DFT results

Within r2SCAN on r2SCAN+rVV10 geometries, the adsorbed product of the step O-H* + MgCp2 → O-Mg(C5H5)* + CpH on α-cristobalite SiO2(101) with 4.9 single silanols per nm² (coverage 0.61 per nm²) (remark: the product may have lower forms) is found to have a vacuum level (VL) shift due to the adsorbate, referenced to the adsorbate-free surface of 0.03 eV. Intact adsorbed SiF2 on non-crystalline Al2O3 carrying 7.2 OH per nm² of surface (at a coverage of 0.90/nm²) was studied in r2SCAN on r2SCAN+rVV10 geometries (remark: one small patch, and a learned potential made the glass; the surface is metastable, as it has a lower form; a bond of the surface opens), where its vacuum level (VL) shift due to the adsorbate, referenced to the adsorbate-free surface equals 0.24 eV.